[HSE06] O-vacancy defect near the interface of an amorphous Al2O3 film on amorphous InGaZnO4, d = 0.7 Å from interface 2 into a-InGaZnO4, first shell 1 Al / 1 Ga / 1 In (remark: one site in one model): integrated spin density in charge state +1 = 1 μB, shortest distance between neighbouring atoms across the vacancy, Ga-In, charge state +1 = 2.79 angstrom, highest Hirshfeld atomic spin density, on Ga, q = +1 = 0.42 μB
[HSE06] C dangling bond (backed by three Si, a C adatom on the hollow site) near the interface of SiO2 on the polar faces of 4H-SiC (model 4), a-SiO2, 0.4 Å from interface 1 with the Si-terminated (0001) face of 4H-SiC (remark: one site in one model): integrated spin density in charge state +1 = 0.00 μB, C–Si bond length, the shortest bond of the C atom, in charge state +1 = 2 angstrom, intrinsic atomic orbital (IAO) partial charge of C in charge state +1 = -0.44 e
[HSE06] an O vacancy with added N near the interface of amorphous SiO2 on amorphous InGaZnO4, 0.3 Å into the amorphous SiO2 from interface 1 (remark: one site in one model): integrated spin density in charge state 0 = 1 μB, N–Si bond length, the shortest bond of the N atom, in charge state 0 = 1.733 angstrom, intrinsic atomic orbital (IAO) partial charge of N in charge state 0 = -0.87 e, highest Hirshfeld atomic spin density, on N, q = 0 = 0.77 μB